* diamond cubic Si (space group Fd-3m), Al on Si's site next to interstitial O, net spin 0 μB at charge +1 and 1 μB at charge 0: HISS (remark: one charge is never the lowest (negative U)) mass-weighted displacement ΔQ between the charge states (+1/0) 6.15 amu^½ Å, largest displacement of an atom between the charge states (+1/0) 0.63 Å
* gaseous Rh(NH2)(chd), name: amido(1,3-cyclohexadiene)rhodium: G0W0@ωB97X-D3(BJ)//ωB97X-D3(BJ) (remark: not checked against measurements) binding energy of occupied level 7 (counted from the highest, with levels of like energy grouped) 11.1 eV, binding energy of occupied level 8 (counted from the highest, with levels of like energy grouped) 11.9 eV, binding energy of occupied level 9 (counted from the highest, with levels of like energy grouped) 12.2 eV, binding energy of occupied level 10 (counted from the highest, with levels of like energy grouped) 12.9 eV, binding energy of occupied level 11 (counted from the highest, with levels of like energy grouped) 13.0 eV, binding energy of occupied level 12 (counted from the highest, with levels of like energy grouped) 14.1 eV
* low-density a-InGaZnO$_4$ (ρ = 5.53 g/cm³), In atom (with a share of the trapped electrons; neighbours O at 2.18, 2.20, 2.29, 2.33 and 2.41 Å; nearest metal In at 3.11 Å; 1.89 Å from the defect) at an O vacancy with one H 2.6 Å away (charge -1; as H on metal; the missing O was bonded to 2 In and 1 Zn; the metals nearest to the vacant site are In at 1.5 Å, In at 1.9 Å, Zn at 3.3 Å, Zn at 3.4 Å and Zn at 3.5 Å): DFT (r2SCAN) (remark: such values missed their lab check, which had only other elements; a learned potential made the glass; the structure isn't a minimum in HSE06; metals trap two of the electrons, and in HSE06 such forms are almost never as stable as charge +1) quadrupole coupling C_Q of ¹¹⁵In 157 MHz, field-gradient asymmetry η 0.73
* N segregated to the coincidence interface between Cu(111) and Mo(110), one solute atom per 1.11 nm², matched at 10:8 surface cells, rotated by 5.3°, Mo strained by 0.3% and -1.7%: DFT (r2SCAN) (remark: not checked against measurements; an idealized interface, with no sites tried inside the Mo; the conductor would break within itself first) free-surface segregation energy from an interstitial site in bulk Cu (negative if bound) (solute on the Cu fracture surface) -0.68 eV
* a-In–Ga–Zn–O with cation ratio In:Ga:Zn = 3:1:2, Ga atom (bonded to 4 O; 3.89 Å from the defect) at an O vacancy holding two H (charge +2; as one H on metal and a hydroxyl; the missing O was bonded to 4 In; nearest metals In at 2.1 Å, In at 2.3 Å, In at 2.3 Å, In at 2.6 Å and Ga at 3.5 Å): DFT (r2SCAN) (remark: not checked against measurements; a learned potential made the glass; without the cell's charged background, about 0.2 eV higher per unit of positive charge; with the core hole its sign may differ) initial-state Ga 1s binding-energy shift (relative to its element's mean in the defect-free film) -0.27 eV, initial-state Ga 1s binding-energy shift (relative to the same atom without the defect) -0.07 eV
* amorphous ternary oxide containing gallium and zinc in a mole ratio of 1 to 1, O atom (neighbours Ga at 1.93 Å (which has 5 O), Zn at 2.00 Å (5 O), Zn at 2.01 Å (4 O), Zn at 2.06 Å (4 O)), defect-free, quenched sample 2, 1 eV broadening, energy scale calibrated to ZnO's measured peak: r2SCAN with a full core hole (remark: not checked against measurements; a learned potential made the glass) peak cross-section of the O K-edge absorption (1st of 3 peaks) 0.97 Mb, peak cross-section of the O K-edge absorption (2nd of 3 peaks) 1.05 Mb, peak cross-section of the O K-edge absorption (3rd of 3 peaks) 0.51 Mb
* W(NtBu)2(NMe2)2 adsorbed on a free monolayer of MoS2, with one top S in 16 missing, coverage 0.72 per nm², intact: rev-vdW-DF2//r2SCAN+rVV10 (remark: not checked against measurements; the gap nearly closes, so it's sensitive to the cell and method) adsorption energy (negative if bound) -0.85 eV
* densified amorphous SiO2, reaction Si-O + HCl → Si-Cl + H-O of one molecule with one Si-O bond, at one 1.62 Å bond picked as typical, with the attacked Si bonded to 4 O, and the leaving O to 2 Si at an angle of 137° to the bond: transition-state theory on r2SCAN+rVV10 (remark: not checked against measurements; the glass is a bond-switching model; the highest of 2 saddles; rough, as the saddle's unstable mode wasn't resolved; no tunnelling or back reaction) log10 of the prefactor in s⁻¹ (including the zero-point term, 25 °C) 11.1, log10 of the rate constant in s⁻¹ (once the molecule is beside the bond, 400 °C) 2.4, log10 of the rate per bond in s⁻¹ (in equilibrium with the gas at 1 bar, 400 °C) -15.6, log10 of the prefactor in s⁻¹ (including the zero-point term, 400 °C) 11.8, log10 of the rate constant in s⁻¹ (once the molecule is beside the bond, 900 °C) 6.6, log10 of the rate per bond in s⁻¹ (in equilibrium with the gas at 1 bar, 900 °C) -6.9
* surface reaction SiF$_4$(a) → SiF$_3$(a) + F(a) on the Si termination of Mo$_3$Si(110) in the presence of 14.8 preadsorbed Si atoms per nm², 1.35 nm² cell: harmonic transition-state theory on optB88-vdW//rev-vdW-DF2 (remark: the same calculation in rev-vdW-DF2 missed its lab check on clean surfaces' barriers; the surface itself rearranges; the layer rearranges into a higher form than its reference, and a lower one may exist; an adsorbed state may be short-lived; the layer has a lower arrangement that the search missed) log10 of the backward rate constant in s⁻¹ (300 °C, per site at unit coverages) -5.3
* protolytic elimination of CH$_4$ from Ta(CH$_3$)$_2$(NH$_2$)Cl$_2$ + NH$_3$ to form Ta(CH$_3$)(NH$_2$)$_2$Cl$_2$ in the gas phase: ωB97X-D3(BJ) reaction entropy at 298 K and 1 bar -13.7 J/(mol K), zero-point contribution to the reaction enthalpy 3.0 kJ/mol
* hydroxylated (-111) surface of monoclinic HfO$_2$, bearing 2.3 terminal and 2.3 bridging OH groups per square nanometre, reaction O-AlMe(OiPr)* + H2O → O-Al(OH)(OiPr)* + CH4 (co-reactant's ligand exchange; following O-H* + AlMe2(OiPr) → O-AlMe(OiPr)* + CH4; the grafted Al is bonded to one O and one OH of the surface), 1.31 nm² cell: RPBE//r2SCAN+rVV10 (remark: r2SCAN+rVV10 missed its lab check on barriers; a higher saddle may lie on the way; the barrier may be largely the molecule's release from another site) activation barrier (from the adsorbed state) 1.87 eV, transition-state energy (relative to the separated reactants) 1.18 eV, reverse barrier (from the adsorbed products) 2.18 eV
* bilayer of α-In2Se3-type Al2Se3 (fourfold side down) in AbBcA BaAcB stacking, sites lettered from the bottom, anions in capitals: DFT-LDA (remark: not checked against measurements; rough, as the gap is nearly or fully closed) interlayer spacing between the facing atomic planes 3.163 Å, electrostatic potential step (vacuum above minus below) -3257.6 mV, interlayer shear mode of rigid layers 13.7 cm-1, interlayer breathing mode of rigid layers 25.7 cm-1
* amorphous HfO2 on amorphous SiO2, O vacancy with added 2 F (charge 0; 0.8 Å into the amorphous HfO2 from the interface; nearest its centre are F at 0.9 Å, F at 1.3 Å and Hf at 1.8 Å) in a stack: PBEsol on HSE06 geometries (remark: atoms' shifts narrowly missed their lab check; one small model of the interface; includes a wider rearrangement of the stack) initial-state Hf 4f binding-energy shift caused by the defect (one atom 1.8 Å from the defect's centre) 0.51 eV, initial-state Hf 4f binding-energy shift caused by the defect (one atom 2.5 Å from the defect's centre) -0.17 eV, initial-state O 1s binding-energy shift caused by the defect (one atom 2.6 Å from the defect's centre) -0.26 eV, initial-state O 1s binding-energy shift caused by the defect (one atom 2.9 Å from the defect's centre, the 3rd highest in value of 3 sorts there) -0.31 eV, initial-state O 1s binding-energy shift caused by the defect (one atom 2.9 Å from the defect's centre, the 2nd highest in value of 3 sorts there) 0.02 eV, initial-state O 1s binding-energy shift caused by the defect (one atom 2.9 Å from the defect's centre, the highest in value of 3 sorts there) 0.24 eV
* W$_2$N (space group I4$_1$/amd), freestanding 0.43 nm (100) film, 2 atomic layers, 300 K, current along [001]: RPBE on rescaled r2SCAN geometries (remark: not checked against measurements) ballistic conductance per width 5.48 G₀/nm, ballistic conductance per cross-sectional area 0.980 ×10¹⁵ S/m², ratio to the bulk's ballistic conductance per area 1.36, ratio to the bulk's conductivity (at the same constant relaxation time) 1.16
* ZB InP, indium-site rhodium, in its lowest form at each charge: hybrid DFT (HSE06) (remark: the spin is unsure) transition level above the valence band top at a hydrostatic volume change of -1.5% (+1/0) 0.479 eV, transition level above the valence band top at a hydrostatic volume change of +1.5% (+1/0) 0.486 eV, transition level above the valence band top at -2% biaxial strain in the (001) plane in the most favourable orientation (+1/0) 0.448 eV, transition level above the valence band top at +2% biaxial strain in the (001) plane in the most favourable orientation (+1/0) 0.300 eV, transition level above the valence band top at -1% strain under uniaxial stress along [110] in the most favourable orientation (+1/0) 0.406 eV, transition level above the valence band top at +1% strain under uniaxial stress along [110] in the most favourable orientation (+1/0) 0.465 eV
* bare Co(0001) surface, surface Co atom (bonded to 9 Co, and to Al and Cl of the adsorbate; 0.1 Å above the adsorbate-free surface's top heavy atom) beside the adsorbed product of the step AlCl3 → AlCl2* + Cl*, coverage 1.19 per nm²: RPBE ΔSCF on r2SCAN+rVV10 geometries (remark: its lab check passed, but had no case like this; the product may have lower forms; about the mean of a spin-split line) core-level Co 2p3/2 binding-energy shift (relative to the substrate's own line) -0.21 eV
* SiMe3Cl adsorbed on AlN(10-10), with one F on each top Al and one H on each top N, coverage 1.08 per nm², intact: RPBE-D3//r2SCAN+rVV10 (remark: not checked against measurements) adsorption energy (negative if bound) -0.54 eV
* TiSi$_2$ (space group Fddd), randomly distributed substitutional Zr on Ti sites, 24.8 per 100 lattice sites, or 74% of the Ti sites, atoms at rest, averaged over directions: r2SCAN + Kubo-Greenwood on PBEsol geometries (remark: over 15% unsure, as the sampled cells differ; the extrapolation to zero broadening is over 20% unsure; unreliable and perhaps mostly an artifact, as the method gives even the perfect crystal a sizable resistivity) residual resistivity 3.9 μΩ cm, residual resistivity per defect concentration 0.16 μΩ cm per % of sites
* beta-Si$_3$N$_4$ (space group P6$_3$/m), nitrogen vacancy defect complexed with hydrogen in an interstitial position, on the N site with 3 Si neighbours at a mean 1.74 Å, net spin 1 μB at charge -1 and 0 μB at charge -2, in a metastable form at charge -2: DFT (r2SCAN) (remark: one charge is never the lowest (negative U); this method missed its lab check) transition level above valence band (-1/-2) 3.42 eV, transition level below conduction band (-1/-2) 1.57 eV
* a-In–Ga–Zn–O with cation ratio In:Ga:Zn = 3:2:1, O atom (bonded to 1 In, 2 Ga and 1 Zn; 2.34 Å from the defect) at an O vacancy holding one H (charge -1; as H on metal; the missing O was bonded to 1 In, 2 Ga and 1 Zn; nearest metals Ga at 1.8 Å, Ga at 2.2 Å, In at 2.5 Å, Ga at 3.0 Å and Zn at 3.2 Å): DFT (r2SCAN) (remark: not checked against measurements; a learned potential made the glass; it may ionize in a larger cell; metals trap two of the electrons, and in HSE06 such forms are almost never as stable as charge +1; includes a lasting rearrangement of the glass; without the cell's charged background, about 0.2 eV higher per unit of positive charge; with the core hole its sign may differ) initial-state O 1s binding-energy shift (relative to its element's mean in the defect-free film) 0.69 eV, initial-state O 1s binding-energy shift (relative to the same atom without the defect) 0.61 eV
* zincblende GaP (space group F-43m), phosphorus-site tellurium complexed with a gallium vacancy defect, charge +1, spin 3/2, about C3v symmetry, nucleus: P with 4 Ga at 2.36 Å, 3.79 Å from the atom with the most spin, mean of 6 alike: hybrid DFT (HSE06) (remark: the ground state is unsure; the isotropic part lacks core polarization) isotropic ³¹P hyperfine coupling a 10.8 MHz, axial ³¹P hyperfine coupling b (A∥ = a + 2b) 6.30 MHz
* anatase TiO2 with 2 Ga for Ti and 1 W for Ti in 16 formula units, lowest arrangement found, stress-free, space group P-4m2: r2SCAN+rVV10 (remark: not checked against measurements) shortest lattice constant 3.773 Å, middle lattice constant 3.773 Å, longest lattice constant 9.594 Å, volume per formula unit 34.14 Å³, largest displacement from an ideal site 0.09 Å
* In at the coincidence interface of Rh(111) with O-terminated α-quartz SiO2(0001), one solute atom per 0.81 nm², matched at 13:4 surface cells, rotated by 13.9°, SiO2 strained by -1.5% and -1.5%: DFT (r2SCAN) (remark: this method missed its lab check; an idealized interface, with no sites tried inside the SiO2; the host has moments that may be an artifact; the fracture surfaces are metastable; the bare oxygen-rich face may have a lower form) Rice-Wang change in the work of separation per solute atom (negative if embrittling) (solute on the Rh fracture surface) -0.88 eV, change in the work of separation per area (solute on the Rh fracture surface) -0.17 J/m²
* HfO$_2$ in the tetragonal P42/nmc phase with 6.25% aluminum and 6.25% niobium substitution on the cation sublattice, clamped to the polar phase's (001) plane at +2% biaxial strain, in its own lowest orientation, one quasi-random Hf28Al2Nb2O64 cell: HSE06 on r2SCAN+rVV10 geometries (remark: the same calculation in r2SCAN+rVV10 missed its lab check; the tetragonal cell is distorted, and is tetragonal only on average) energy relative to the monoclinic film 89.7 meV per formula unit
* Ti (space group P63/mmc), free-standing 0.78 nm diameter [10-10] nanowire, 14 atoms per repeat: PBEsol on rescaled r2SCAN geometries (remark: partly reconstructed from the ideal cut; a lower magnetic state may have been missed; functionals differ widely on its moments) density of states at the Fermi level 1.69 states/(eV atom)
* GaN (space group P6$_3$mc), periodically ordered alloy containing 1 Ge_Ga per 8 Ga lattice sites, wurtzite structure, neutral Ga7GeN8 cell of symmetry P3m1, in tension along [0001], other stresses relaxed: DFT (r2SCAN) (remark: run without spin, though a magnetic state lies lower at the highest stress) volume change (at 11.9% tensile strain) 7.6 %, volume change (at 12.5% tensile strain) 8.1 %, volume change (at 13.1% tensile strain) 8.7 %, volume change (at 13.8% tensile strain) 9.2 %, volume change (at 14.4% tensile strain) 9.8 %, volume change (at 15% tensile strain) 10.6 %
* amorphous ternary oxide containing indium and zinc in a mole ratio of 1 to 2, O atom (bonded to 2 In and 2 Zn; 2.72 Å from the defect) at two interstitial H from a split H2 (charge 0; as one H on metal and a hydroxyl; the metals nearest to either H are Zn at 1.6 Å, Zn at 2.4 Å, Zn at 2.4 Å, Zn at 2.5 Å and In at 2.6 Å): DFT (r2SCAN) (remark: not checked against measurements; a learned potential made the glass; with the core hole its sign may differ) initial-state O 1s binding-energy shift (relative to its element's mean in the defect-free film) -0.38 eV, initial-state O 1s binding-energy shift (relative to the same atom without the defect) -0.03 eV
* 4H-SiC (space group P6$_3$mc), silicon-site phosphorus complexed with a carbon self-interstitial, in its lowest form at each charge: DD-r2SCAN (remark: not checked against measurements) lowest principal value of the elastic dipole (positive if it expands the crystal) (charge -1, Fermi level at the valence band top) 1.4 eV, middle principal value of the elastic dipole (positive if it expands the crystal) (charge -1, Fermi level at the valence band top) 6.8 eV, highest principal value of the elastic dipole (positive if it expands the crystal) (charge -1, Fermi level at the valence band top) 36.9 eV
* theta-Al$_2$O$_3$, aluminum-site silicon complexed with aluminum-site silicon, charge +1, spin 1/2, on the Al site with 4 O at a mean 1.77 Å and the Al site with 4 O at a mean 1.77 Å, about Cs symmetry, nucleus: O with 1 Si at 1.67 Å and 2 Al at 1.92 Å, 1.67 Å from the atom with the most spin, mean of 2 alike: r2SCAN on HSE06 geometries (remark: this charge is never the stable one; in a test radical the isotropic part was over 25% off the all-electron value) isotropic ¹⁷O hyperfine coupling a -73.1 MHz, axial ¹⁷O hyperfine coupling b (A∥ = a + 2b) -7.43 MHz
* bare Rh(111) surface, Cl atom (bonded to W, and to 2 Rh of the surface; Cl-W 2.59 Å, Cl-surface Rh 2.49 to 2.52 Å) of intact adsorbed WOCl4, coverage 1.01 per nm²: r2SCAN on r2SCAN+rVV10 geometries (remark: partly dissociated, with a bond stretched by over 18%; at best metastable, as a reacted form is lower) Bader charge of Cl (ground state) -0.46 e, Bader charge of Cl (with the core hole, counting its charge) -0.02 e, adsorbate's gain of Bader electrons with the core hole (which overstates the charge transfer) 0.69
* decomposition of Si$_2$H$_6$* to SiH$_3$SiH$_2$* + H* over silicon-terminated NiSi$_2$(111) with preadsorbed chlorine (9.5 atoms/nm²), 1.15 nm² cell: RPBE//rev-vdW-DF2 (remark: the surface itself rearranges; the layer rearranges into a higher form than its reference, and a lower one may exist; the reactant is unbound in this method, so this means little) activation barrier from the adsorbed reactant 2.58 eV
* the intermediate in the aqueous cleavage of the Si-H bond of Si(SiH3)(OH)2-H (a cluster model of silicon) by HF with H3O⁺, 3 further explicit waters, etchant at 1 mol/L, its parts already together, associative path; at this point: adduct: ωB97M-V/SMD//B3LYP-D4 Si-H Wiberg bond order (bond to the leaving group) 0.87, intrinsic atomic orbital charge on the central Si 1.27 e, intrinsic atomic orbital charge on the leaving H -0.20 e, Si-F Wiberg bond order (new bond) 0.50